DFT results

Ta$_2$PtTe$_5$Se (Cm, monoclinic) by SevenNet-0 (machine-learned potential) (remark: doubtful: it includes the strain energy of another functional's geometry) -> PtTa$_2$Se$_6$–PtTa$_2$Te$_6$ mixing energy (C2/m endmembers as reference) -1.660 meV atom⁻¹
Ta$_2$PtTe$_2$Se$_4$ (C2/m, monoclinic) by optB88-vdW (remark: doubtful: it includes the strain energy of another functional's geometry) -> PtTa$_2$Se$_6$–PtTa$_2$Te$_6$ mixing energy (C2/m endmembers as reference) -15.56 meV atom⁻¹